Calculated properties

Task: estimate the PBEsol result for ZrGaCN (space group No. 160).
Answer: hole effective mass (harmonic mean over directions) 0.285 m_0

Task: estimate the r2SCAN result for Fe2Co (space group Cmmm).
Answer: min. optical phonon freq. at Γ (imag. as negative) 154.4 cm^-1

Q: What does HSE06 give for LiLa2AuO2Se2 (space group P-4m2)?
A: The calculated electronic band gap is 2.2 eV.

Q: What does HSE12s give for Ca4Al6O13 (space group I-43m)?
A: The calculated smallest direct gap is 5.846 eV.

Q: What does r2SCAN+D3(BJ) give for CaAg₄P₂ (space group No. 166)?
A: The formation energy per atom is -0.3 eV per atom.

Q: What does rev-vdW-DF2 give for In2AlGaSe4 (space group C2)?
A: The formation energy per atom is -0.6 eV per atom.

Task: estimate the PET-OMat-S (machine-learned potential) result for AlIn₃P₃As (space group No. 25).
Answer: volume per atom 26 Å^3/atom

Task: estimate the r2SCAN+D3(BJ) result for CsLiZnS2 (space group I-4m2).
Answer: formation energy per atom -1.4 eV per atom

Task: estimate the LDA result for CdHg3O4 (space group Pm).
Answer: volume per atom 15 Å^3/atom

Task: estimate the HSE06 result for AlTiSe (space group No. 129).
Answer: min. optical phonon freq. at Γ (imag. as negative) 115.3 cm^-1

Q: What does HSE06 give for BiRu₂Mn (space group No. 225)?
A: The volume per atom is 16 Å^3/atom.

Task: estimate the PBEsol result for Mg2Ga3 (space group R-3m).
Answer: ρ 4.571 g cm⁻³, average distance from each atom to its closest neighbor 2.796 angstrom, unit-cell parameter a 3.153 angstrom, c-axis lattice parameter 32.63 angstrom and average distance from the Ga site to its 12 nearest neighbors 2.984 angstrom

Q: What does LDA give for Cd₂STe (space group No. 166) (at 2 gigapascals)?
A: The volume per atom is 22 Å^3/atom.

Q: What does MACE-MPA-0 (machine-learned potential) give for PrOF (space group No. 129) (remark: without LO-TO splitting)?
A: The highest optical phonon frequency at Γ is 492 cm^-1.

Q: What does r2SCAN give for Nb3Au (space group Pm-3n) (+3% biaxial strain in the (111) plane)?
A: The unit-cell parameter a is 5.261 angstrom, the ρ is 10.88 g cm⁻³, the average distance from each atom to its closest neighbor is 2.703 angstrom, the minimum first-shell coordination distance d_min of Nb is 2.632 angstrom, the longest Nb–neighbour distance in the first coordination sphere is 3.363 angstrom and the strain along the (111) plane normal is -3.587 %.
Experimentally, unstrained Nb3Au (A15, Pm-3n) has a = 5.203 Å (arc-melted, annealed in vacuum 1 week at 1400 C).

Q: What does DSH give for cubic AlP?
A: The calculated electronic band gap is 2.5 eV.
When it is measured, the band gap is 2.45 eV (300 K).

Task: estimate the HSE06 result for Ti₃C₂ (space group No. 160) (remark: doubtful: it includes the strain energy of another functional's geometry).
Answer: formation energy per atom -0.9 eV per atom

Q: What does r2SCAN give for NbTaSi (space group No. 69)?
A: The DOS within ~0.2 eV of E_F is 0.570 states/eV per atom.

Task: estimate the r2SCAN+D3(BJ)-ATM result for Bi₂PdBaO₆ (space group No. 146).
Answer: electron effective mass m* 1.91 m_0

Task: estimate the PET-MAD-S 1.6 (machine-learned potential) result for L12 Co₃Ta (space group No. 221) (+1.6% (111) biaxial strain).
Answer: total energy per atom referenced to zero strain 9.687 meV/atom and ⟨σ_∥⟩ (tension positive) 8.045 GPa

Task: estimate the N12 result for La2IrCuC (space group P4/mmm).
Answer: calculated electronic band gap 0.0 eV

Q: What does LDA give for CdSnSeTe (space group No. 31)?
A: The formation energy per atom is -0.3 eV per atom.

Q: What does PET-MAD-S 1.6+D3(BJ) (machine-learned potential) give for AgNCO (space group P21/m) (-3% uniaxial strain along [100])?
A: The min. optical phonon freq. at Γ (imag. as negative) is 37.35 cm^-1.

Task: estimate the r2SCAN+SOC result for Hf₂Ge (space group No. 140) (+3% strain applied along the [100] axis) (remark: doubtful).
Answer: DOS within ~0.2 eV of E_F 0.311 states/eV per atom